formula & symmetry & functional & computed band-gap energy [eV] \\
\hline
tetragonal CeNF & #129 & r²SCAN & 1.4 \\